Calculated properties

1. RbTiO(BO3) (space group P3): hybrid DFT (HSE06) theoretical VBM–CBM gap 5.01 eV
2. antimony oxychloride (space group C2/m): r2SCAN+D4 theoretical VBM–CBM gap 3.06 eV
3. LiSrP (space group P63/mmc): DD-r2SCANH with spin-orbit coupling theoretical VBM–CBM gap 2.40 eV
4. RbAg2PS4 (space group I-42m): hybrid DFT (HSE06) theoretical VBM–CBM gap 2.27 eV